Computed values

At the PBEsol level, ScIr3C (Pm-3m) shows a formation energy from the elements of -0.24 eV atom⁻¹.
According to r2SCAN, W2IrPt (Pmmm) has a D_calc of 20.79 g/cm³, a mean NN distance of 2.693 Å, a length of lattice vector a of 2.735 Å, a lattice parameter b of 4.024 Å, a unit-cell parameter c of 5.479 Å and a shortest interatomic distance involving W of 2.651 Å.
According to PBEsol, HgAl2SnBr4 (C2/m) has an average distance d_avg from Al to the 8 nearest atoms of 3.183 Å.
At the TM level, Ta2NbHfN4 (Pmm2) shows a volume per atom of 11.0 Å³/atom.
At the r2SCAN level, TiAuIn (F-43m) (biaxially strained by +1% in the (001) plane) shows a D_calc of 9.498 g/cm³, a mean NN distance of 2.734 Å, a shortest center-to-vertex distance in the Ti coordination polyhedron of 2.734 Å, a longest Ti–X distance (X = first-shell neighbor) of 2.734 Å and a strain component in the direction normal to (001) of -1.134 %.
At the WC level, TiNbVW (F-43m) shows a calculated E_gap of 0.00 eV.
At the r2SCAN level, Pb2BiNbO6 (P4/mmm) shows a D_calc of 8.878 g/cm³, a mean NN distance of 2.234 Å, a length of lattice vector a of 4.239 Å, a unit-cell parameter c of 8.453 Å and an average Bi-site bond length (6 nearest neighbors) of 2.183 Å.
At the r2SCAN level, ScInAl2N4 (P-4m2) (+2.4% biaxial strain parallel to (001), zero out-of-plane strain) shows an energy difference ΔE with respect to the unstrained lattice of 15.84 meV atom⁻¹ and an avg. in-plane stress (+ = tension) of 8.232 GPa.
At the r2SCAN level, CsYTe2 (R3m) (with the lattice vectors of CsBiTe2) shows a calculated E_gap of 1.89 eV.
At the PBEsol level, ScPt2Al3 (P6/mmm) shows a lowest optical phonon frequency at Γ (imaginary shown as negative) of -62.50 1/cm.
At the HSE06 level, Pb2Sn2Se2TeS (Cm) (+0.8% uniaxial strain along [010]) shows a volume per atom of 29.3 Å³/atom.
According to PBEsol, B5N2P2As (I-4m2) (-2% uniaxial strain parallel to [001]) has a volume per atom of 9.4 Å³/atom.
According to HSE06, SrLiCu2 (R-3m) (remark: doubtful: it includes the strain energy of another functional's geometry) has a formation energy from the elements of -0.03 eV atom⁻¹.
At the r2SCAN level, zinc-blende InP (F-43m) shows an orientation-averaged phonon thermal conductivity at 300 K of 77.78 W m-1 K-1 and an orientation-averaged phonon thermal conductivity at 300 K for isotopically pure material of 78.64 W m-1 K-1. In the lab, it shows a thermal conductivity of 67 W/(m K) (298 K).
According to r2SCAN, LaTeF (P4/nmm) (remark: without LO-TO splitting) has a highest phonon wavenumber at q = 0 (without LO–TO splitting) of 268 1/cm.
According to optB86b-vdW+U, M'-type gadolinium tantalate has a maximum site-projected spin moment of 6.841 μ_B.